[PET-OMAD-S (machine-learned potential)] La2Sn2O7 (lanthanum stannate) (Fd-3m), [001] axis strained uniaxially by -1%: volume per atom = 14.0 Å3/atom
[r2SCAN] LaPtGaSi (Cmcm): volume per atom = 20.6 Å3/atom